According to r²SCAN, hexagonal GaFe$_{3}$Ta$_{2}$ [#194] has a magnetic moment per atom of 0.00 μ_B/atom.